Computed values

Compound; Space group; System; Functional; Remark; Result
single Mg atom adsorbed at a close-packed step of Ag(100); -; -; transition-state theory on r2SCAN+rVV10; this method missed its lab check on barriers; "step-edge diffusion hop rate per path along the lower side of the step at 25 °C 1.8e+08 s⁻¹; step-edge diffusion hop rate per path along the lower side of the step at 100 °C 1.4e+09 s⁻¹; step-edge diffusion hop rate per path along the lower side of the step at 250 °C 1.4e+10 s⁻¹; step-edge diffusion hop rate per path along the lower side of the step at 400 °C 4.8e+10 s⁻¹"
a-In–Ga–Zn–O with cation ratio In:Ga:Zn = 5:1:3; -; "nearest metal to an H on metal at an O vacancy holding one H (charge -1; with two electrons trapped on metals)"; r²SCAN; "such values missed their lab check, which had only other elements; a learned potential made the glass; most sites may ionize in a larger cell; most sites are probably less stable than at charge +1"; "mean abs(C_Q) of ¹¹⁵In over 5 sites where the atom is In 257 MHz; minimum magnitude of the ¹¹⁵In quadrupolar coupling constant C_Q over 5 In sites 141 MHz; maximum magnitude of the ¹¹⁵In quadrupolar coupling constant C_Q over 5 In sites 336 MHz; spread (1 s.d.) in the absolute value of the nuclear quadrupole coupling constant C_Q of ¹¹⁵In among 5 sites where the atom is indium 71 MHz"
reaction Ru(cod)(CO)3* → Ru(cyclo[CCH2CH2CHCHCH2CH2CH])(CO)3* + H* on Ru(0001) precovered with 7.5 O per nm²; -; 1.59 nm² cell, cod: 1,5-cyclooctadiene; harmonic transition-state theory on r2SCAN+rVV10//rev-vdW-DF2; "the same calculation in rev-vdW-DF2 missed its lab check on clean surfaces' barriers; may be too fast, as any rise to the separated fragments isn't counted"; log₁₀ of the reaction probability per gas-surface collision at 300 °C, without blocking by the layer 0.0
Gd-doped polar orthorhombic HfO₂ (Pca2₁) with Gd on 6.25% of cation sites and charge-compensating vacancies on 1.56% of O sites; -; on a (001) polar-phase template at +3% epitaxial strain, in its own energetically favored orientation, one Hf₃₀Gd₂O₆₃ quasirandom configuration; r2SCAN+rVV10; -; "effective coordination number of Gd 6.3; average first-shell bond length of Gd 2.310 Å; effective coordination number of Hf 6.4; average first-shell bond length of Hf 2.134 Å; effective coordination number of O 3.2; average first-shell bond length of O 2.141 Å"
F-covered Ge(001)-2×1; -; "reaction H2(g) + F* → H* + HF(g) (exchange with a surface group; the two bonds swap partners) at a surface Ge atom, 2.56 nm² cell"; RPBE//r2SCAN+rVV10; not checked against measurements; "E_ads of the unreacted molecule (negative = bound) 0.10 eV; energy of reaction between isolated reactants and isolated products 0.09 eV; reaction energy excluding product desorption (separated reactants to adsorbed products) -0.05 eV; desorption energy of the gaseous product 0.14 eV"
hydroxylated m-HfO₂(1̄11) surface bearing 2.3 terminal and 2.3 bridging OH plus 2.3 H₂O per nm²; -; reaction O-H* + SiH(NMe2)3 → O-SiH(NMe2)2* + HNMe2 (first ligand exchange), 1.31 nm² supercell; r2SCAN+rVV10; -; new Si-O bond length in the product 1.63 Å
fcc Cu Σ13 (431)[1̄11] symmetric tilt GB with F at the boundary; -; GB solute coverage = 1.02 atoms nm⁻²; GGA-PBEsol; the same calculation in r2SCAN missed its lab check; segregation energy at the most stable site, relative to the most stable site in bulk Cu (negative = bound) -1.27 eV
rock-salt TiC; -; Be_Ti defect; r²SCAN; not checked against measurements; "lowest eigenvalue of the elastic dipole tensor (positive for lattice expansion) -2.7 eV; intermediate principal elastic dipole component (sign convention: positive = expansive) -2.7 eV; largest principal value of the elastic dipole tensor (positive for lattice expansion) -0.3 eV"
ruthenium grain-boundary diffusion along the CSL Σ5 (210)[001] symmetric tilt boundary in face-centred cubic rhodium; -; -; GGA-PBEsol; the same calculation in r2SCAN missed its lab check; "migration barrier of the Ru_Rh–V_Rh complex in the [12̄0] direction 1.55 eV; ruthenium interstitial or interstitialcy migration barrier in the [001] direction 1.02 eV; ruthenium interstitial or interstitialcy migration barrier in the [12̄0] direction 1.26 eV"
alpha-Al2O3; R-3c; C on O's site next to Si on Al's site, charge +2, spin 1/2, about C1 symmetry, nucleus: Al with 6 O at 1.83 to 2.01 Å, 2.95 Å from the atom with the most spin; HSE; the isotropic part lacks core polarization; "²⁷Al principal hyperfine constant Aii (smallest in magnitude) 13.8 MHz; principal ²⁷Al hyperfine coupling of second-largest magnitude 14.5 MHz; largest-magnitude principal component of A(²⁷Al) 19.0 MHz"
V₂N; P3̄1m; chromium diffusing by the vacancy mechanism, at a V lattice site with a paired V vacancy, rich limits bounded by the pure elements or by spontaneously forming vacancies, no competing compounds included; r²SCAN; "this method missed its lab check; diffusion in real samples may be far faster"; "activation energy for diffusion including vacancy formation in the vanadium-rich limit 5.02 eV; activation energy for diffusion including vacancy formation in the nitrogen-rich limit 3.38 eV"
bond scission in Al(CH₃)₃* to give Al(CH₃)₂* and CH₃* on Al-terminated RuAl(100) with a pre-existing Ru adlayer of 22.3 atoms per nm²; -; supercell area of 1.07 nm²; harmonic transition-state theory on RPBE//rev-vdW-DF2; "the program warned about an electronic state; an adsorbed state may be short-lived; the surface itself rearranges; the layer rearranges into a lower form than its reference; the layer has a lower arrangement that the search missed; the layer is metastable; no saddle was found on the path"; log10 kb (s⁻¹ per site, unit coverages) at 300 °C 8.4
a-In–Ga–Zn–O with cation ratio In:Ga:Zn = 5:1:6; -; "Zn atom (with a share of the trapped electrons; neighbours O at 1.87, 2.04 and 2.10 Å; nearest metal In at 2.52 Å; 3.88 Å from the defect) at interstitial H (charge -1; as a hydroxyl; nearest metals Zn at 2.3 Å, Zn at 2.6 Å, In at 2.7 Å, In at 2.9 Å and In at 2.9 Å)"; LAK ΔSCF on r2SCAN geometries; "not checked against measurements; a learned potential made the glass; it may ionize in a larger cell; metals trap two of the electrons, and in HSE06 such forms are almost never as stable as charge +1; includes a lasting rearrangement of the glass; without the cell's charged background, about 0.2 eV higher per unit of positive charge"; zinc 2p core-level binding energy minus its mean value in the film without defects -0.11 eV
beta-Ga₂O₃; C2/m; Fe_Ga–Mg_Ga pair, charge 0, spin 2, on the Ga site with 6 O at a mean 2.00 Å and the Ga site with 6 O at a mean 2.00 Å, about C1 symmetry, nucleus: O with 3 Ga at 1.86 to 2.07 Å and 1 Fe at 2.10 Å, 2.1 Å from the atom with the most spin; HSE; -; "¹⁷O hyperfine coupling (Axx + Ayy + Azz)/3 -13.2 MHz; anisotropic ¹⁷O hyperfine coupling constant b (A∥ = a + 2b) -4.44 MHz; ¹⁷O nuclear quadrupole coupling e²Qq/h -2.52 MHz; EFG asymmetry parameter η 0.27; ∫(ρ↑ − ρ↓) dV over the atom's Voronoi cell 0.096 electrons; l = 0 projected spin population in the atom's PAW sphere 0.007 electrons"
SiH₂I adsorbed on the I-precovered (5.1 nm⁻²), Co/Si-terminated CoSi(100) surface; -; supercell area of 1.17 nm²; rev-vdW-DF2; the search may have missed a lower arrangement of the layer; "minimum adsorbate–surface Si–Co distance 2.25 Å; shortest bond from adsorbate Si to surface Si 2.75 Å; minimum adsorbate–surface H–Co distance 1.55 Å; longest intra-adsorbate Si-H bond length 1.77 Å; Si–I bond distance in the adsorbate 2.52 Å"
amorphous SiO2 with 4.1 OH per nm²; -; "band of the Si-O stretch of O bonded to Hf and Si (mixed with the antisymmetric Hf-O stretch of O bonded to Hf and Si; Si-O stretch of OH bonded to Si; the lower in wavenumber of 2 such; one mode per cell) at the reacting site after the step O-H* + O-HfI3* → (O)2HfI2* + HI (earlier: HfI4 binds at O-H and loses I as HI), 1.5 nm² cell"; GGA-PBEsol; "one small patch, and a learned potential made the glass; the product may have lower forms"; ⟨d⟩ of the stretching bonds 1.626 Å
amorphous gallium-zinc oxide (1:1 Ga:Zn); -; "O atom (bonded to 2 Ga and 1 Zn; 2.88 Å from the defect) at interstitial H (charge -1; as H on metal; nearest metals Ga at 1.6 Å, Ga at 2.5 Å, Zn at 2.7 Å, Ga at 2.8 Å and Zn at 3.0 Å)"; r²SCAN; "not checked against measurements; a learned potential made the glass; usually not the lowest form at this charge; includes a lasting rearrangement of the glass; without the cell's charged background, about 0.2 eV higher per unit of positive charge; with the core hole its sign may differ"; "O 1s binding energy shift in the initial-state approximation, relative to the O mean in the pristine film 0.18 eV; change in the atom's initial-state O 1s binding energy on introducing the defect 0.03 eV"
a-In–Ga–Zn–O with cation ratio In:Ga:Zn = 2:1:3; -; "In atom (bonded to 6 O; 2.80 Å from the defect) at interstitial H (charge -1; as a hydroxyl; nearest metals Zn at 2.5 Å, Zn at 2.6 Å, In at 2.8 Å, Ga at 3.0 Å and In at 3.2 Å)"; HSE06 on r2SCAN geometries; "such values missed their lab check, which had only other elements; a learned potential made the glass; it may ionize in a larger cell; metals trap two of the electrons, and in HSE06 such forms are almost never as stable as charge +1; includes a lasting rearrangement of the glass; the sign means little, as η is near 1"; C_Q(¹¹⁵In) -207 MHz
MgO; -; B_Mg–Ti_Mg pair, charge +2, spin 1/2, about C1 symmetry, nucleus: O with 5 Mg at 2.09 to 2.14 Å and 1 Ti at 2.15 Å, 2.15 Å from the atom with the most spin; HSE; -; "¹⁷O hyperfine coupling (Axx + Ayy + Azz)/3 1.08 MHz; anisotropic ¹⁷O hyperfine coupling constant b (A∥ = a + 2b) -2.49 MHz; ¹⁷O nuclear quadrupole coupling e²Qq/h -0.78 MHz; EFG asymmetry parameter η 0.08; ∫(ρ↑ − ρ↓) dV over the atom's Voronoi cell 0.017 electrons; p-projected spin magnetization within the atom's PAW sphere 0.004 electrons"
C; Fd3̄m; As_C–Cᵢ pair, charge -1, Cs symmetry, local vibrational mode: the 3rd highest of 5 found about its light atoms, mostly of atoms other than the defect's C; r²SCAN; the defect has a further local mode, which wasn't calculated; Δω_harm (¹²C→¹³C, one C at 1.33 Å from defect C) -11.7 cm^-1
GaAs; F4̄3m; Ti substituting for Ga at the Ga core of a 90° Shockley partial, Burgers vector 1/6⟨112⟩, line along ⟨110⟩, glide plane (111), core structure: glide set, with the double-period reconstruction, one defect per 16.0 Å of line; r²SCAN; -; "shortest interatomic distance to Ti at the core in charge state 0 2.50 Å; net atomic charge of Ti at the dislocation core from Löwdin population analysis, charge state 0 0.93 e; Hirshfeld magnetic moment of Ti at the dislocation core in charge state 0 0.96 μ_B; distance r from the core center, most stable site, charge state 0 2.7 Å; Voronoi excess volume, before segregation, of its most favourable core site at charge 0 6.9 %"
TaN; Fm3̄m; free-standing wire, 0.43 nm across and running along [100],, wire stoichiometry Ta₃N₃, 6 atoms in the 1D unit cell, temperature 300 K, axial current flow; r²SCAN; not checked against measurements; "ballistic-limit conductance (chemical potential shift Δμ = -0.2 eV) 2.96 G₀; ballistic-limit conductance (chemical potential shift Δμ = -0.1 eV) 2.92 G₀; ballistic-limit conductance (chemical potential shift Δμ = +0.1 eV) 2.00 G₀; ballistic-limit conductance (chemical potential shift Δμ = +0.2 eV) 2.00 G₀"
a-In–Ga–Zn–O with cation ratio In:Ga:Zn = 10:1:1; -; "In atom (with a share of the trapped electrons; neighbours O at 2.06, 2.14, 2.15 and 2.45 Å; nearest metal In at 2.85 Å; 2.05 Å from the defect) at an O vacancy (charge 0; the missing O was bonded to 3 In and 1 Zn; nearest metals In at 2.1 Å, In at 2.1 Å, Zn at 2.6 Å, In at 2.9 Å and Zn at 3.7 Å)"; r2SCAN ΔSCF; "not checked against measurements; a learned potential made the glass"; indium 3d core-level binding energy minus its mean value in the film without defects -0.27 eV
amorphous indium-zinc oxide (1:5 In:Zn); -; "Zn atom (bonded to 4 O; to 5 O without the defect; 3.23 Å from the defect) at interstitial H (charge -1; as H on metal; nearest metals Zn at 1.6 Å, Zn at 1.7 Å, Zn at 2.9 Å, Zn at 3.2 Å and Zn at 3.2 Å)"; r²SCAN; "such values missed their lab check; a learned potential made the glass; usually not the lowest form at this charge; includes a lasting rearrangement of the glass"; "⁶⁷Zn quadrupole coupling constant (C_Q) -19.9 MHz; EFG asymmetry parameter η 0.33"